Relaxed structures from a DFT study of an In dangling bond (backed by two P and one O) near the interface of Al2O3 on In-terminated InP(001)

They can include metastable forms and reference structures, such as a clean host or a free molecule. Learned potentials proposed many of the starting structures, and made any amorphous part.

A reaction's end (Al58H4In56O99P48), relaxed in r2SCAN:
265
Lattice="11.8136 0 0 0 11.8136 0 0.3338 0.4991 31.6408" pbc="T T T"
In 6.429 5.711 0.015
In 0.481 0.152 0.114
O 7.966 10.888 0.09
In 8.988 3.066 0.178
In 2.737 3.541 0.155
In 11.478 6.284 0.15
In 6.112 0.051 0.467
In 8.946 9.253 0.922
In 2.971 9.095 1.018
P 4.597 4.725 1.644
P 1.615 1.813 1.743
P 10.276 4.67 1.728
P 7.473 1.766 1.757
P 1.388 7.395 1.824
P 7.332 7.507 1.768
P 10.684 10.78 1.891
P 4.604 10.617 2.071
In 9.021 0.321 3.242
In 0.045 3.224 3.171
In 5.977 3.268 3.213
In 3.108 6.085 3.24
In 3.017 0.376 3.334
In 8.852 6.118 3.275
In 0.103 9.096 3.32
In 6.013 8.983 3.405
P 1.573 4.636 4.696
P 10.393 7.597 4.724
P 7.542 10.581 4.705
P 4.568 1.781 4.761
P 10.432 1.797 4.762
P 7.43 4.662 4.794
P 4.453 7.59 4.818
P 1.599 10.595 4.766
In 6.031 0.232 6.186
In 0.076 0.258 6.199
In 3.031 3.199 6.225
In 0.104 6.139 6.175
In 8.965 9.101 6.219
In 8.941 3.218 6.252
In 5.969 6.133 6.266
In 3.035 9.134 6.271
P 1.559 1.716 7.696
P 7.472 1.712 7.706
P 4.489 4.662 7.726
P 10.439 4.693 7.698
P 1.543 7.628 7.695
P 7.464 7.642 7.696
P 4.543 10.603 7.705
P 10.426 10.587 7.69
In 3.038 0.248 9.173
In 8.949 0.236 9.176
In 5.986 3.189 9.176
In 11.894 3.193 9.171
In 3.018 6.154 9.172
In 8.952 6.169 9.161
In 5.99 9.107 9.183
In 11.879 9.101 9.17
P 1.53 4.697 10.65
P 7.47 4.69 10.631
P 4.516 7.605 10.647
P 1.532 10.589 10.639
P 4.502 1.729 10.655
P 10.426 1.71 10.655
P 10.42 7.624 10.665
P 7.47 10.576 10.656
In 6.008 0.269 12.113
In 3.008 3.219 12.099
In 8.954 3.221 12.096
In 6.007 6.149 12.142
In 2.985 9.065 12.067
In 8.928 9.085 12.129
In 11.878 0.228 12.162
In 11.878 6.145 12.165
P 4.483 10.545 13.474
P 1.516 1.787 13.592
P 7.48 1.776 13.573
P 10.411 4.649 13.642
P 4.5 4.664 13.588
P 1.533 7.646 13.633
P 7.51 7.589 13.649
P 10.365 10.558 13.628
In 3.045 0.247 14.901
In 5.999 9.169 14.969
In 8.927 0.302 15.072
In 5.955 3.18 15.074
In 3.014 6.122 15.051
In 11.777 9.03 15.127
In 11.849 3.19 15.181
In 8.961 6.077 15.178
P 4.641 1.474 16.445
P 4.616 7.588 16.446
P 1.424 10.743 16.366
P 7.287 10.768 16.465
P 7.436 4.574 16.644
P 1.571 4.702 16.591
P 10.409 1.648 16.669
P 10.497 7.45 16.747
In 2.972 9.118 17.453
In 8.817 9.118 17.545
In 3.034 2.925 17.648
In 6.321 6.426 17.964
In 0.327 0.412 18.183
In 8.837 2.983 18.177
In 6.026 0.342 18.448
O 1.479 7.953 18.354
In 0.476 6.158 18.458
O 7.29 8.105 18.6
O 1.491 2.021 18.775
O 7.752 1.399 19.141
O 4.413 3.31 19.152
H 9.591 4.059 19.302
O 2.634 10.152 19.306
O 8.582 10.245 19.358
O 4.283 0.67 19.745
O 3.317 5.976 19.669
Al 1.273 8.995 19.741
O 5.59 10.234 19.796
O 0.658 4.587 19.907
Al 7.101 9.292 19.913
Al 4.547 4.816 19.994
O 6.023 5.819 19.966
O 11.372 9.333 19.976
O 11.502 11.778 20.105
Al 1.075 2.907 20.23
Al 10.057 10.656 20.32
Al 3.937 10.836 20.315
O 11.689 6.939 20.623
Al 4.333 2.22 20.731
Al 7.907 1.41 20.951
O 11.356 2.461 20.988
O 6.198 2.169 21.119
Al 3.024 6.792 21.146
O 2.217 8.317 21.093
O 2.547 2.915 21.219
O 9.473 0.448 21.33
Al 0.385 5.485 21.393
O 7.099 8.231 21.379
Al 6.142 6.708 21.538
Al 10.911 8.33 21.487
O 4.695 4.008 21.585
O 9.517 9.549 21.607
O 8.471 3.054 21.693
Al 11.313 0.795 21.796
O 3.135 10.629 21.983
Al 10.199 3.25 22.115
Al 6.634 3.667 22.121
O 2.05 5.631 22.138
O 4.478 6.883 22.141
O 7.239 11.938 22.126
O 4.219 1.157 22.325
O 10.858 4.878 22.392
O 1.185 0.888 22.532
Al 3.01 4.053 22.585
O 6.853 5.43 22.554
O 9.797 7.377 22.612
Al 2.106 9.239 22.623
Al 8.41 8.565 22.672
O 0.284 9.051 22.666
Al 5.89 1.054 22.802
Al 8.887 11.506 23.001
Al 2.8 12.118 22.973
O 10.781 11.46 23.214
O 10.907 2.281 23.424
O 6.417 2.665 23.57
Al 10.164 6.014 23.634
O 1.543 3.704 23.745
O 2.827 8.083 23.785
Al 0.965 2.022 23.935
O 4.086 4.706 23.889
O 8.474 9.976 23.856
Al 3.76 6.536 23.979
O 7.548 7.698 24.013
Al 11.708 10.211 23.973
O 8.732 1.107 24.141
O 1.724 10.314 24.236
Al 7.136 6.016 24.253
O 8.854 5.187 24.443
O 2.737 1.208 24.52
O 6.058 0.421 24.584
O 11.642 6.358 24.573
Al 7.234 1.731 24.803
Al 1.096 5.092 24.837
O 5.261 6.842 24.85
Al 10.207 1.619 25.074
Al 8.108 8.946 25.284
Al 2.336 8.952 25.252
O 11.995 1.394 25.382
Al 4.986 4.476 25.388
O 6.711 4.745 25.418
O 2.533 5.94 25.366
O 10.928 9.549 25.404
O 6.297 9.556 25.576
O 9.375 7.583 25.754
Al 8.443 4.12 25.892
Al 11.296 7.753 25.865
Al 3.647 1.342 26.026
O 10.134 3.295 25.96
Al 5.347 8.155 26.053
Al 6.034 11.228 26.058
O 7.749 2.49 26.246
O 4.61 2.881 26.152
O 0.955 4.268 26.412
O 1.179 8.299 26.387
O 3.667 8.73 26.369
O 9.671 0.453 26.468
O 4.526 11.796 26.768
O 8.519 9.721 26.891
Al 10.2 10.506 26.881
Al 0.679 0.936 26.961
O 4.442 5.283 26.991
Al 2.547 5.067 27.093
Al 11.349 3.57 27.223
O 11.038 6.521 27.184
Al 9.274 6.635 27.235
O 6.503 7.438 27.244
O 12.003 11.141 27.23
O 2.331 1.36 27.256
O 8.607 5.032 27.436
O 6.887 12.087 27.402
Al 8.382 1.28 27.582
Al 2.539 8.056 27.752
Al 4.761 3.62 27.895
O 11.508 1.972 28.03
O 1.871 6.388 28.098
O 2.983 3.707 28.225
Al 7.595 8.854 28.248
Al 5.503 6.301 28.265
O 10.747 9.426 28.421
O 4.099 7.511 28.541
Al 5.356 12.108 28.542
O 6.126 4.599 28.619
Al 12.025 6.116 28.552
O 6.005 9.679 28.584
O 8.786 7.469 28.652
O 4.833 2.079 28.755
O 8.525 2.659 28.759
O 11.615 4.409 28.798
Al 0.358 10.349 28.77
Al 2.951 1.912 28.851
Al 7.857 4.244 28.909
O 1.944 9.501 28.871
O 9.21 12.105 29.009
O 3.627 11.936 29.335
Al 10.647 1.209 29.416
Al 5.121 8.538 29.557
Al 9.957 8.393 29.674
O 11.401 7.101 29.789
O 8.407 9.532 29.758
O 6.085 7.085 29.925
O 11.809 11.716 29.898
Al 2.969 10.486 29.98
Al 8.045 11.212 29.994
O 6.437 11.983 30.017
O 1.761 2.231 30.152
Al 0.511 3.515 30.185
H 4.937 2.111 30.438
H 3.959 4.442 30.366
O 8.094 4.819 30.619
O 10.893 2.467 30.726
O 4.129 9.361 30.705
H 4.026 1.19 31.238
O 1.097 4.814 31.21
O 4.675 1.902 31.387
O 10.369 8.478 31.416
O 2.155 10.903 31.475

A reaction's end (Al58H4In56O99P48), relaxed in r2SCAN:
265
Lattice="11.8136 0 0 0 11.8136 0 0.3338 0.4991 31.6408" pbc="T T T"
O 7.797 10.873 0.148
In 8.999 3.051 0.182
In 11.512 6.262 0.183
In 2.643 3.043 0.322
In 0.32 11.739 0.25
In 5.921 0.224 0.369
In 8.736 9.152 0.826
In 2.963 9.067 1.001
P 4.465 4.568 1.443
P 7.445 1.747 1.719
P 10.272 4.643 1.728
P 1.359 7.394 1.832
P 7.209 7.391 1.774
P 1.364 1.565 1.915
P 10.498 10.596 1.911
P 4.586 10.598 2.038
In 5.887 3.204 3.124
In 3.028 5.958 3.135
In 8.907 0.248 3.219
In 11.724 3.154 3.244
In 8.794 6.053 3.256
In 11.839 9.015 3.346
In 2.963 0.226 3.372
In 5.913 8.931 3.388
P 4.503 1.723 4.723
P 1.514 4.563 4.676
P 7.332 4.592 4.741
P 10.317 7.515 4.735
P 7.459 10.502 4.699
P 10.304 1.7 4.786
P 4.365 7.471 4.752
P 1.512 10.497 4.804
In 5.956 0.173 6.166
In 11.818 0.197 6.207
In 2.982 3.136 6.206
In 8.824 3.152 6.241
In 5.904 6.074 6.234
In 11.857 6.061 6.168
In 8.899 9.043 6.215
In 2.967 9.011 6.253
P 7.386 1.643 7.71
P 1.503 1.663 7.682
P 4.435 4.606 7.711
P 10.359 4.618 7.674
P 1.476 7.543 7.701
P 7.396 7.578 7.68
P 4.47 10.521 7.67
P 10.36 10.524 7.694
In 2.986 0.185 9.149
In 8.899 6.115 9.145
In 8.891 0.186 9.172
In 5.925 3.141 9.176
In 11.836 3.141 9.155
In 2.972 6.091 9.172
In 11.829 9.046 9.165
In 5.935 9.058 9.167
P 4.445 1.671 10.644
P 10.377 1.661 10.647
P 1.476 4.641 10.642
P 7.422 4.642 10.623
P 4.469 7.557 10.639
P 1.487 10.539 10.63
P 7.416 10.524 10.649
P 10.369 7.569 10.655
In 5.969 0.232 12.106
In 2.967 3.174 12.089
In 8.919 3.186 12.09
In 5.972 6.113 12.136
In 2.952 9.029 12.061
In 8.892 9.045 12.118
In 11.841 6.107 12.159
In 11.843 12.004 12.153
P 4.45 10.512 13.474
P 1.482 1.749 13.588
P 7.448 1.742 13.566
P 4.466 4.624 13.576
P 10.38 4.614 13.64
P 1.502 7.611 13.626
P 7.479 7.554 13.643
P 10.332 10.521 13.617
In 3.025 12.04 14.902
In 2.996 6.096 15.044
In 5.985 9.15 14.963
In 8.91 0.279 15.064
In 5.933 3.157 15.069
In 11.759 9.009 15.12
In 11.834 3.169 15.179
In 8.938 6.052 15.175
P 4.625 1.453 16.448
P 4.606 7.566 16.435
P 1.403 10.725 16.364
P 7.274 10.752 16.463
P 7.412 4.558 16.643
P 1.557 4.684 16.59
P 10.398 1.626 16.663
P 10.479 7.432 16.741
In 2.973 9.11 17.436
In 8.818 9.117 17.545
In 3.043 2.926 17.656
In 6.322 6.432 17.963
In 0.334 0.417 18.182
In 8.836 2.979 18.166
O 1.486 7.946 18.346
In 0.461 6.162 18.447
In 6.037 0.344 18.454
O 7.29 8.112 18.605
O 1.498 2.024 18.785
O 7.763 1.4 19.148
O 4.432 3.314 19.151
H 9.61 4.057 19.277
O 2.658 10.152 19.289
O 8.603 10.249 19.357
O 3.363 5.992 19.656
Al 1.291 8.999 19.727
O 4.299 0.684 19.753
O 5.612 10.249 19.802
O 0.678 4.6 19.903
Al 7.12 9.303 19.919
Al 4.58 4.822 19.99
O 6.06 5.82 19.969
O 11.396 9.349 19.97
O 11.524 11.793 20.111
Al 1.095 2.921 20.237
Al 10.077 10.671 20.322
Al 3.951 10.846 20.309
O 11.706 6.955 20.618
Al 4.353 2.232 20.742
Al 7.931 1.425 20.959
O 11.38 2.478 21.006
O 6.223 2.184 21.128
Al 3.058 6.81 21.13
O 2.238 8.329 21.081
O 2.57 2.938 21.223
O 9.497 0.464 21.336
Al 0.415 5.505 21.387
O 7.134 8.246 21.389
Al 6.175 6.724 21.533
Al 10.939 8.349 21.487
O 4.725 4.023 21.583
O 9.547 9.56 21.606
O 8.502 3.072 21.697
Al 11.346 0.809 21.796
O 3.153 10.652 21.969
Al 10.228 3.272 22.135
Al 6.666 3.688 22.122
O 2.08 5.653 22.122
O 4.51 6.92 22.127
O 7.271 11.967 22.151
O 4.24 1.175 22.343
O 10.895 4.901 22.396
O 1.212 0.918 22.547
Al 3.037 4.084 22.583
O 6.891 5.454 22.555
O 9.839 7.4 22.629
Al 2.131 9.262 22.602
Al 8.448 8.588 22.684
O 0.312 9.076 22.666
Al 5.916 1.085 22.815
Al 8.918 11.542 23.02
Al 2.82 12.128 22.997
O 10.813 11.489 23.215
O 10.937 2.323 23.457
O 6.456 2.696 23.576
Al 10.222 6.037 23.644
O 1.585 3.736 23.766
O 2.854 8.117 23.77
O 4.119 4.764 23.863
O 8.524 10.002 23.866
Al 1 2.052 23.952
Al 3.798 6.584 23.964
O 7.595 7.726 24.031
Al 11.745 10.244 23.97
O 8.774 1.132 24.175
Al 7.201 6.04 24.248
O 1.766 10.362 24.212
O 8.908 5.212 24.447
O 2.76 1.233 24.541
O 6.087 0.461 24.589
O 11.695 6.377 24.593
Al 7.268 1.766 24.817
O 5.295 6.873 24.848
Al 1.155 5.118 24.87
Al 10.249 1.666 25.108
Al 2.385 9.005 25.23
Al 8.16 8.979 25.301
O 12.037 1.44 25.413
Al 5.022 4.562 25.36
O 6.758 4.782 25.416
O 2.591 5.978 25.38
O 10.985 9.594 25.418
O 6.353 9.595 25.585
O 9.437 7.617 25.76
Al 8.493 4.157 25.904
Al 11.352 7.788 25.871
Al 3.681 1.409 26.043
O 10.191 3.344 25.996
O 4.61 2.972 26.105
Al 5.402 8.19 26.052
Al 6.055 11.264 26.054
O 7.795 2.531 26.257
O 3.723 8.801 26.332
O 1.237 8.346 26.371
O 9.727 0.498 26.51
O 1.031 4.31 26.46
O 4.544 11.832 26.76
O 8.592 9.753 26.908
Al 10.264 10.546 26.897
Al 0.74 1 26.994
O 4.517 5.349 26.978
Al 2.628 5.133 27.123
O 11.096 6.567 27.206
Al 9.327 6.675 27.244
O 6.596 7.474 27.22
O 2.379 1.478 27.292
Al 11.407 3.624 27.261
O 12.06 11.2 27.252
O 8.653 5.075 27.444
O 6.923 12.123 27.378
Al 8.417 1.303 27.597
Al 2.605 8.128 27.727
Al 4.839 3.675 27.855
O 11.572 2.028 28.077
O 1.941 6.463 28.103
Al 5.581 6.35 28.234
O 3.103 3.845 28.337
Al 7.684 8.894 28.27
O 10.815 9.461 28.448
O 4.188 7.589 28.468
Al 5.384 12.207 28.516
O 4.882 2.114 28.608
O 6.181 4.644 28.623
Al 12.101 6.173 28.562
O 6.114 9.7 28.619
O 8.858 7.506 28.672
O 8.618 2.696 28.753
O 11.687 4.468 28.841
O 2.016 9.564 28.843
Al 0.42 10.396 28.784
Al 3.066 2 28.884
Al 7.908 4.265 28.906
O 9.213 12.137 29.061
Al 10.654 1.259 29.427
O 3.67 12.008 29.368
Al 5.18 8.578 29.55
Al 10.035 8.411 29.7
O 11.526 7.164 29.819
O 8.487 9.573 29.806
O 6.109 7.098 29.913
O 11.828 11.762 29.911
Al 3.018 10.54 29.981
Al 8.02 11.246 30.034
O 6.439 12.06 29.975
O 1.92 2.359 30.222
Al 0.564 3.531 30.214
O 8.129 4.819 30.617
H 2.876 6.318 30.648
O 10.933 2.494 30.741
O 4.173 9.396 30.691
H 3.362 6.802 30.936
H 4.044 1.318 31.033
O 1.222 4.752 31.29
O 10.322 8.39 31.462
O 2.107 10.83 31.452
O 4.489 1.977 31.593
In 6.742 6.148 31.617

A reaction's end (Al58H4In56O99P48), relaxed in r2SCAN:
265
Lattice="11.8136 0 0 0 11.8136 0 0.3338 0.4991 31.6408" pbc="T T T"
In 6.487 5.76 0.003
In 0.507 0.156 0.068
O 7.976 10.932 0.06
In 8.969 3.056 0.2
In 11.458 6.327 0.161
In 2.629 3.541 0.252
In 6.14 0.144 0.412
In 8.958 9.306 0.911
In 2.975 9.123 1.006
P 4.61 4.744 1.614
P 10.284 4.683 1.725
P 1.594 1.774 1.78
P 7.536 1.751 1.848
P 1.407 7.406 1.821
P 7.357 7.542 1.764
P 10.709 10.802 1.893
P 4.61 10.69 2.003
In 0.046 3.241 3.188
In 5.999 3.281 3.213
In 3.124 6.101 3.239
In 9.078 0.323 3.3
In 8.868 6.14 3.275
In 0.116 9.107 3.314
In 3.04 0.377 3.359
In 6.013 9.048 3.361
P 1.592 4.651 4.697
P 10.408 7.613 4.727
P 7.552 10.59 4.714
P 4.582 1.802 4.769
P 10.466 1.817 4.804
P 7.438 4.69 4.793
P 4.475 7.628 4.79
P 1.61 10.6 4.774
In 6.044 0.247 6.191
In 0.107 0.268 6.223
In 3.043 3.214 6.233
In 0.117 6.152 6.177
In 8.971 9.107 6.225
In 8.944 3.238 6.258
In 5.979 6.167 6.257
In 3.049 9.139 6.272
P 1.582 1.732 7.713
P 7.481 1.727 7.711
P 4.504 4.688 7.72
P 10.45 4.708 7.702
P 1.556 7.638 7.697
P 7.474 7.654 7.706
P 4.554 10.613 7.706
P 10.436 10.597 7.693
In 8.959 0.247 9.178
In 3.055 0.255 9.184
In 5.993 3.208 9.175
In 11.902 3.205 9.176
In 3.029 6.163 9.177
In 8.962 6.179 9.168
In 5.999 9.12 9.188
In 11.889 9.11 9.172
P 7.479 4.7 10.635
P 1.542 10.598 10.642
P 4.515 1.743 10.659
P 10.435 1.72 10.658
P 1.54 4.707 10.653
P 4.525 7.616 10.65
P 10.43 7.634 10.669
P 7.48 10.588 10.66
In 6.017 0.279 12.117
In 3.014 3.225 12.102
In 8.96 3.228 12.1
In 6.014 6.157 12.146
In 2.991 9.071 12.071
In 8.935 9.093 12.132
In 11.885 0.235 12.165
In 11.885 6.152 12.169
P 4.49 10.553 13.474
P 1.522 1.793 13.595
P 7.488 1.783 13.578
P 4.506 4.67 13.591
P 10.417 4.656 13.644
P 1.539 7.653 13.637
P 10.372 10.565 13.631
P 7.516 7.596 13.651
In 3.05 0.25 14.902
In 6.002 9.174 14.971
In 8.93 0.305 15.076
In 5.958 3.185 15.077
In 3.018 6.125 15.054
In 11.78 9.034 15.131
In 11.851 3.193 15.184
In 8.965 6.083 15.181
P 4.644 1.478 16.446
P 4.619 7.592 16.447
P 1.429 10.745 16.367
P 7.289 10.772 16.467
P 7.441 4.577 16.645
P 1.573 4.705 16.592
P 10.412 1.651 16.672
P 10.5 7.454 16.749
In 2.973 9.119 17.456
In 8.818 9.119 17.547
In 3.031 2.924 17.646
In 6.322 6.426 17.965
In 0.326 0.408 18.186
In 8.838 2.983 18.18
O 1.478 7.954 18.353
In 6.024 0.341 18.451
In 0.48 6.157 18.463
O 7.291 8.105 18.599
O 1.487 2.02 18.773
O 7.752 1.398 19.14
O 4.409 3.307 19.15
H 9.587 4.061 19.307
O 2.631 10.152 19.309
O 8.58 10.245 19.359
O 4.279 0.668 19.744
O 3.307 5.971 19.668
Al 1.271 8.996 19.741
O 5.587 10.232 19.796
O 0.65 4.581 19.907
Al 7.099 9.291 19.914
Al 4.541 4.814 19.993
O 6.015 5.819 19.964
O 11.37 9.329 19.976
O 11.501 11.774 20.107
Al 1.068 2.902 20.229
Al 10.055 10.652 20.322
Al 3.935 10.834 20.319
O 11.684 6.933 20.622
Al 4.327 2.218 20.73
Al 7.905 1.405 20.95
O 11.35 2.455 20.988
O 6.193 2.163 21.116
Al 3.016 6.787 21.146
O 2.212 8.314 21.094
O 2.54 2.91 21.218
O 9.471 0.441 21.332
Al 0.376 5.478 21.394
O 7.094 8.226 21.378
Al 6.135 6.705 21.538
Al 10.907 8.324 21.487
O 4.689 4.002 21.581
O 9.513 9.54 21.605
O 8.466 3.048 21.693
Al 11.31 0.792 21.801
O 3.132 10.623 21.986
Al 10.194 3.243 22.117
Al 6.628 3.66 22.119
O 2.042 5.625 22.137
O 4.471 6.879 22.139
O 7.235 11.931 22.12
O 4.211 1.154 22.325
O 10.85 4.871 22.394
O 1.181 0.882 22.536
Al 2.999 4.048 22.582
O 6.846 5.424 22.55
O 9.795 7.37 22.614
Al 2.1 9.233 22.625
Al 8.406 8.556 22.67
O 0.279 9.044 22.666
Al 5.885 1.048 22.795
Al 8.881 11.499 23.001
Al 2.795 12.113 22.975
O 10.776 11.453 23.218
O 10.904 2.27 23.424
O 6.409 2.659 23.567
Al 10.157 6.006 23.639
O 1.537 3.697 23.748
O 2.818 8.074 23.786
Al 0.963 2.013 23.943
O 4.076 4.702 23.882
O 8.469 9.968 23.853
Al 3.751 6.529 23.98
O 7.543 7.688 24.008
Al 11.702 10.201 23.976
O 8.726 1.105 24.135
O 1.718 10.305 24.239
Al 7.128 6.007 24.251
O 8.845 5.178 24.443
O 2.724 1.2 24.524
O 6.054 0.41 24.57
O 11.636 6.344 24.58
Al 7.226 1.721 24.797
Al 1.093 5.081 24.847
O 5.253 6.831 24.847
Al 10.202 1.61 25.073
Al 2.328 8.942 25.254
Al 8.102 8.935 25.279
O 11.991 1.397 25.395
Al 4.973 4.47 25.378
O 6.7 4.734 25.415
O 2.53 5.928 25.375
O 10.92 9.539 25.405
O 6.289 9.541 25.564
O 9.367 7.569 25.751
Al 8.431 4.109 25.893
Al 11.287 7.742 25.867
Al 3.627 1.333 26.035
O 10.123 3.289 25.957
Al 6.021 11.215 26.038
O 4.589 2.875 26.138
Al 5.34 8.145 26.05
O 7.735 2.48 26.244
O 0.955 4.252 26.422
O 1.171 8.285 26.385
O 3.659 8.715 26.369
O 9.66 0.443 26.457
O 4.507 11.772 26.745
O 8.51 9.708 26.886
Al 10.191 10.501 26.879
Al 0.677 0.938 26.977
O 4.439 5.266 26.988
Al 2.542 5.051 27.11
Al 11.336 3.561 27.222
O 11.027 6.511 27.188
Al 9.262 6.621 27.233
O 6.499 7.419 27.233
O 11.997 11.139 27.23
O 2.327 1.373 27.278
O 8.59 5.019 27.44
O 6.872 12.067 27.383
Al 8.365 1.263 27.57
Al 2.528 8.042 27.751
Al 4.756 3.6 27.873
O 11.486 1.967 28.035
O 1.858 6.376 28.106
Al 7.58 8.838 28.236
O 2.996 3.706 28.268
Al 5.501 6.284 28.256
O 10.735 9.42 28.417
O 4.09 7.485 28.538
O 5.98 9.657 28.547
Al 5.333 12.056 28.526
O 6.112 4.58 28.632
Al 12.011 6.11 28.558
O 8.776 7.46 28.648
O 4.851 2.047 28.715
O 8.525 2.642 28.753
O 11.601 4.403 28.798
Al 0.345 10.344 28.771
Al 2.972 1.882 28.9
Al 7.852 4.226 28.922
O 1.932 9.486 28.862
O 9.186 12.083 28.986
O 3.61 11.916 29.308
Al 10.607 1.208 29.415
Al 5.108 8.527 29.543
Al 9.942 8.392 29.668
O 11.38 7.091 29.797
O 8.38 9.513 29.757
O 6.082 7.08 29.914
O 11.769 11.709 29.893
Al 2.959 10.474 29.968
Al 8.023 11.195 29.976
O 6.399 11.91 29.998
H 5.524 2.359 30.104
O 1.718 2.191 30.154
Al 0.49 3.496 30.174
H 3.959 4.006 30.484
O 8.127 4.84 30.616
O 10.866 2.467 30.728
O 4.122 9.35 30.694
O 5.941 2.541 31.006
O 1.095 4.805 31.194
H 5.479 3.31 31.366
O 10.366 8.508 31.408
O 2.098 10.845 31.446
